Calculated properties

When a Zn atom (bonded to 4 O; 3.15 Å from the defect) at an O vacancy holding one H (charge +1; as H on metal; the missing O was bonded to 3 In and 1 Zn; nearest metals In at 2.0 Å, In at 2.1 Å, Zn at 2.5 Å, In at 2.6 Å and Zn at 3.2 Å) in In-Ga-Zn oxide (amorphous, 2:1:3 metal atomic ratio) is calculated with HSE06 on r²SCAN geometries (remark: such values missed their lab check; a learned potential made the glass), the nuclear quadrupole coupling constant C_Q of ⁶⁷Zn is -13.3 MHz.
When a Zn atom (bonded to 4 O; 3.72 Å from the defect) at an O vacancy holding one H (charge +1; as H on metal; the missing O was bonded to 1 Ga and 3 Zn; nearest metals Ga at 1.9 Å, Zn at 2.1 Å, Zn at 2.7 Å, Ga at 2.8 Å and Zn at 3.1 Å) in amorphous Ga-Zn oxide (Ga:Zn = 1:1) is calculated with LAK on r²SCAN geometries (remark: such values missed their lab check; a learned potential made the glass), the nuclear quadrupole coupling constant C_Q of ⁶⁷Zn is -15.5 MHz.
We ran DFT-r2SCAN on a Zn atom (bonded to 4 O; 3.30 Å from the defect) (the lower in coupling of 2 such) at an O vacancy holding one H (charge -1; as H on metal; the missing O was bonded to 1 Ga and 3 Zn; nearest metals Ga at 1.6 Å, Zn at 1.7 Å, Zn at 2.1 Å, Zn at 2.2 Å and Zn at 3.0 Å) in non-crystalline Ga-Zn oxide of metal composition Ga:Zn = 1:5 (remark: such values missed their lab check; a learned potential made the glass; it may ionize in a larger cell; metals trap two of the electrons, and in HSE06 such forms are almost never as stable as charge +1) and found that its nuclear quadrupole coupling constant C_Q of ⁶⁷Zn is -18.3 MHz and its electric field gradient asymmetry parameter is 0.34.
We ran LAK on r²SCAN geometries on a Zn atom (bonded to 4 O; 2.68 Å from the defect) at interstitial H (charge -1; as a hydroxyl; nearest metals In at 2.6 Å, Zn at 2.7 Å, In at 2.7 Å, Zn at 2.9 Å and Zn at 2.9 Å) in amorphous In-Zn oxide (In:Zn = 1:3) (remark: such values missed their lab check; a learned potential made the glass; it may ionize in a larger cell; metals trap two of the electrons, and in HSE06 such forms are almost never as stable as charge +1; includes a lasting rearrangement of the glass) and found that its nuclear quadrupole coupling constant C_Q of ⁶⁷Zn is 17.4 MHz.
When a Zn atom (bonded to 4 O at 1.93 to 2.04 Å) (the lower in coupling of 2 such) in In-Ga-Zn oxide (amorphous, 1:2:1 metal atomic ratio) (defect-free, quenched sample 5) is calculated with r²SCAN with semicore states (remark: such values missed their lab check; a learned potential made the glass), the nuclear quadrupole coupling constant C_Q of ⁶⁷Zn is 13.2 MHz.
When a Zn atom (bonded to 4 O at 1.89 to 2.05 Å) in non-crystalline Ga-Zn oxide of metal composition Ga:Zn = 1:2 (defect-free, quenched sample 5) is calculated with r²SCAN with semicore states (remark: such values missed their lab check; a learned potential made the glass), the nuclear quadrupole coupling constant C_Q of ⁶⁷Zn is -22.2 MHz.
When a Zn atom (bonded to 4 O; 3.92 Å from the defect) at interstitial H (charge -1; as H on metal; nearest metals Zn at 1.7 Å, Zn at 1.8 Å, Zn at 2.2 Å, Zn at 2.7 Å and Zn at 2.7 Å) in non-crystalline In-Zn oxide of metal composition In:Zn = 1:5 is calculated with HSE06 on r²SCAN geometries (remark: such values missed their lab check; a learned potential made the glass; usually not the lowest form at this charge), the nuclear quadrupole coupling constant C_Q of ⁶⁷Zn is 34.6 MHz.
We ran LAK on r²SCAN geometries on a Zn atom (bonded to 3 O and 1 H; to 4 O without the defect; 1.80 Å from the defect) at interstitial H (charge -1; as H on metal; nearest metals Ga at 1.6 Å, Zn at 1.8 Å, Ga at 2.8 Å, Ga at 2.9 Å and Ga at 3.0 Å) in amorphous In-Ga-Zn oxide (In:Ga:Zn = 1:4:1) (remark: such values missed their lab check; a learned potential made the glass; usually not the lowest form at this charge) and found that its nuclear quadrupole coupling constant C_Q of ⁶⁷Zn is 23.6 MHz.